DFT results

We ran r²SCAN molecular dynamics on the recoil ejection of Cl from the surface of (100) silicon substrate, originally bare with buckled dimers in a p(2×2) pattern, that has taken up 8.5 × 10¹⁴ Cl atoms cm⁻² (momentum imparted along the outward normal to the topmost atom, Cl, held to the surface by 1 Cl-Si bond, 1.18 nm² surface cell at 0 K) (remark: this method missed its lab check on differences between elements' cohesive energies; may be off, as the trajectory didn't conserve energy well; from the kinematics of one elastic head-on hit from behind, so not a sputtering threshold) and found that its minimum incident He ion energy to reach the recoil threshold is 11.8 eV, its minimum incident Ne ion energy to reach the recoil threshold is 4.66 eV, its minimum incident Ar ion energy to reach the recoil threshold is 4.32 eV, its minimum incident Kr ion energy to reach the recoil threshold is 5.15 eV, its minimum incident Xe ion energy to reach the recoil threshold is 6.43 eV and its lowest primary electron energy able to impart the threshold recoil is 65.4 keV. When the recoil ejection of O from the surface of fluorinated MgO(111), with 13.1 bridging F per nm² (O bonded to 6 Mg atoms of the slab and 2.18 Å lower than the highest atom, initial velocity along the outward normal, 0.91 nm² supercell, T = 0 K) is calculated with r²SCAN molecular dynamics (remark: not checked against measurements; it probably has to squeeze past another atom; from the kinematics of one elastic head-on hit from behind, so not a sputtering threshold), the minimum incident He ion energy to reach the recoil threshold is 34.8 eV, the minimum incident Ne ion energy to reach the recoil threshold is 22.6 eV, the minimum incident Ar ion energy to reach the recoil threshold is 27.3 eV, the minimum incident Kr ion energy to reach the recoil threshold is 41.4 eV, the minimum incident Xe ion energy to reach the recoil threshold is 57.6 eV and the lowest primary electron energy able to impart the threshold recoil is 143 keV. When the recoil ejection of Cl from the surface of initially bare amorphous InGaZnO4, then modified (added HCl: 1.7 per nm²) (kick along the outward normal to the Cl atom, which has 1 Cl-Ga bond to the surface and lies 0.61 Å below the highest atom, 1.16 nm² cell at 0 K) is calculated with r²SCAN molecular dynamics (remark: not checked against measurements; a learned potential made the glass; from the kinematics of one elastic head-on hit from behind, so not a sputtering threshold), the minimum incident He ion energy to reach the recoil threshold is 14.0 eV, the minimum incident Ne ion energy to reach the recoil threshold is 5.50 eV, the minimum incident Ar ion energy to reach the recoil threshold is 5.11 eV, the minimum incident Kr ion energy to reach the recoil threshold is 6.09 eV, the minimum incident Xe ion energy to reach the recoil threshold is 7.60 eV and the lowest primary electron energy able to impart the threshold recoil is 76.5 keV. When the recoil ejection of Al from the surface of Cl-modified Al(110) (4.4 Cl nm⁻² added to the bare surface) (Al pushed directly away from the surface along its normal, 7 Al-Al and 2 Al-Cl bonds holding it, 2.12 Å beneath the uppermost atom, 0.90 nm² cell at 0 K) is calculated with r²SCAN molecular dynamics (remark: this method missed its lab check on differences between elements' cohesive energies; it probably has to squeeze past another atom; from the kinematics of one elastic head-on hit from behind, so not a sputtering threshold), the minimum incident He ion energy to reach the recoil threshold is 22.0 eV, the minimum incident Ne ion energy to reach the recoil threshold is 10.1 eV, the minimum incident Ar ion energy to reach the recoil threshold is 10.3 eV, the minimum incident Kr ion energy to reach the recoil threshold is 13.4 eV, the minimum incident Xe ion energy to reach the recoil threshold is 17.5 eV and the lowest primary electron energy able to impart the threshold recoil is 110 keV. When the recoil ejection of Cl from the surface of Cl-modified Mo(110) (1.2 Cl nm⁻² added to the bare surface) (outermost Cl atom with 3 Cl-Mo bonds to the surface, recoil along the outward surface normal, 0.84 nm² cell, 0 K) is calculated with r²SCAN molecular dynamics (remark: this method missed its lab check on differences between elements' cohesive energies; from the kinematics of one elastic head-on hit from behind, so not a sputtering threshold), the minimum incident He ion energy to reach the recoil threshold is 12.4 eV, the minimum incident Ne ion energy to reach the recoil threshold is 4.88 eV, the minimum incident Ar ion energy to reach the recoil threshold is 4.53 eV, the minimum incident Kr ion energy to reach the recoil threshold is 5.40 eV, the minimum incident Xe ion energy to reach the recoil threshold is 6.74 eV and the lowest primary electron energy able to impart the threshold recoil is 68.4 keV. When the recoil ejection of Cl from the surface of Si0.5Ge0.5(100)-(2×1), with one H on each dimer atom, then modified (added HCl: 3.3 per nm²) (kick along the outward normal to the Cl atom, which has 1 Cl-Si bond to the surface and is outermost, 1.22 nm² cell at 0 K) is calculated with r²SCAN molecular dynamics (remark: not checked against measurements; from the kinematics of one elastic head-on hit from behind, so not a sputtering threshold), the minimum incident He ion energy to reach the recoil threshold is 11.5 eV, the minimum incident Ne ion energy to reach the recoil threshold is 4.53 eV, the minimum incident Ar ion energy to reach the recoil threshold is 4.20 eV, the minimum incident Kr ion energy to reach the recoil threshold is 5.01 eV, the minimum incident Xe ion energy to reach the recoil threshold is 6.26 eV and the lowest primary electron energy able to impart the threshold recoil is 63.7 keV. We ran r²SCAN molecular dynamics on the recoil ejection of S from the surface of S-modified Cu(110) (2.8 S nm⁻² added to the bare surface) (outermost S atom with 5 S-Cu bonds to the surface, recoil along the outward surface normal, 0.72 nm² cell, 0 K) (remark: this method missed its lab check on differences between elements' cohesive energies; from the kinematics of one elastic head-on hit from behind, so not a sputtering threshold) and found that its minimum incident He ion energy to reach the recoil threshold is 13.8 eV, its minimum incident Ne ion energy to reach the recoil threshold is 5.75 eV, its minimum incident Ar ion energy to reach the recoil threshold is 5.51 eV, its minimum incident Kr ion energy to reach the recoil threshold is 6.81 eV, its minimum incident Xe ion energy to reach the recoil threshold is 8.63 eV and its lowest primary electron energy able to impart the threshold recoil is 74.2 keV. We ran r²SCAN molecular dynamics on the recoil ejection of F from the surface of AlN(0001), with NH2 on three in four of the top Al atoms and NH3 on the rest, then modified (NH2 replaced by F: 1.0 per nm²) (kick along the outward normal to the F atom, which has 1 F-Al bond to the surface and lies 0.80 Å below the highest atom, 1.00 nm² cell at 0 K) (remark: not checked against measurements; it probably comes clear as an ion, and the cost of making it neutral is counted; from the kinematics of one elastic head-on hit from behind, so not a sputtering threshold) and found that its minimum incident He ion energy to reach the recoil threshold is 15.2 eV, its minimum incident Ne ion energy to reach the recoil threshold is 8.74 eV, its minimum incident Ar ion energy to reach the recoil threshold is 10.0 eV, its minimum incident Kr ion energy to reach the recoil threshold is 14.5 eV, its minimum incident Xe ion energy to reach the recoil threshold is 19.8 eV and its lowest primary electron energy able to impart the threshold recoil is 70.8 keV. We ran r²SCAN molecular dynamics on the recoil ejection of Ni from the surface of clean (111)-oriented nickel surface (Ni at the very top of the surface launched straight out along the normal, 9×Ni-Ni bonds, A = 0.62 nm², T = 0 K) (remark: this method missed its lab check on differences between elements' cohesive energies; from the kinematics of one elastic head-on hit from behind, so not a sputtering threshold) and found that its minimum incident He ion energy to reach the recoil threshold is 25.9 eV, its minimum incident Ne ion energy to reach the recoil threshold is 8.14 eV, its minimum incident Ar ion energy to reach the recoil threshold is 6.43 eV, its minimum incident Kr ion energy to reach the recoil threshold is 6.40 eV, its minimum incident Xe ion energy to reach the recoil threshold is 7.26 eV and its lowest primary electron energy able to impart the threshold recoil is 145 keV. We ran r²SCAN molecular dynamics on the recoil ejection of F from the surface of rearranged form of fluorinated rutile TiO2(110), with terminal F and bridging F (kick along the outward normal to the F atom, which has 1 F-Ti bond to the surface and is outermost, 1.15 nm² cell at 0 K) (remark: not checked against measurements; from the kinematics of one elastic head-on hit from behind, so not a sputtering threshold) and found that its minimum incident He ion energy to reach the recoil threshold is 11.1 eV, its minimum incident Ne ion energy to reach the recoil threshold is 6.38 eV, its minimum incident Ar ion energy to reach the recoil threshold is 7.30 eV, its minimum incident Kr ion energy to reach the recoil threshold is 10.6 eV, its minimum incident Xe ion energy to reach the recoil threshold is 14.4 eV and its lowest primary electron energy able to impart the threshold recoil is 52.5 keV. When the recoil ejection of P from the surface of pristine (110) facet of InP (P bonded to 3 In atoms of the slab and 0.01 Å lower than the highest atom, initial velocity along the outward normal, 1.47 nm² supercell, T = 0 K) is calculated with r²SCAN molecular dynamics (remark: not checked against measurements; from the kinematics of one elastic head-on hit from behind, so not a sputtering threshold), the minimum incident He ion energy to reach the recoil threshold is 15.9 eV, the minimum incident Ne ion energy to reach the recoil threshold is 6.75 eV, the minimum incident Ar ion energy to reach the recoil threshold is 6.56 eV, the minimum incident Kr ion energy to reach the recoil threshold is 8.18 eV, the minimum incident Xe ion energy to reach the recoil threshold is 10.4 eV and the lowest primary electron energy able to impart the threshold recoil is 84.1 keV.